Simulation summary

At the detailed balance with unit sticking on r2SCAN+rVV10//rev-vdW-DF2 level, CoCp(CO)2 adsorbed on Si-terminated CoSi2(111) (remark: the same calculation in rev-vdW-DF2 missed its lab check on binding energies) shows a log10 k<sub>des</sub> (s⁻¹) at 200 °C of 1.8, a log10 k<sub>des</sub> (s⁻¹) at 300 °C of 4.7 and a log10 k<sub>des</sub> (s⁻¹) at 400 °C of 6.6.
According to RPBE//rev-vdW-DF2, the reaction Ir(cod)(Cp)* + O* → Ir(Cp)* + cyclo[CH(O)CH2CH2CHCHCH2CH2CH]* on Ir(111) (cod: 1,5-cyclooctadiene) (remark: this method puts whole depositions too far uphill) has a ΔE<sub>rxn</sub> (species adsorbed separately) of -0.97 eV.
At the PW6B95-D3(BJ)//ωB97X-D3(BJ) level, the gas-phase abstraction Ir(MeCp)(chd) + OH → Ir(cyclo[CH2CHCHCHCHCH])(MeCp) + H2O (chd: 1,3-cyclohexadiene) (remark: the same calculation in ωB97M-V missed its lab check on transition metals' reaction enthalpies) shows a ΔH of reaction at 298 K of -120.5 kJ mol⁻¹.
According to transition-state theory on r2SCAN+rVV10, H2O adsorbed on a full inhibitor layer of aniline (bound by aniline + OH* → C6H6N* + H2O; 4.5 per nm²) on a-Al<sub>2</sub>O<sub>3</sub> (7.2 OH/nm²) (1.11 nm² cell, gas at 10 Pa) (remark: this method missed its lab check on layers' densities and losses; one patch of a glass that a learned potential made; the slab has a lower form) has a log10 θ<sub>eq</sub> of the intact molecule at 250 °C, neglecting reactions of -3.5.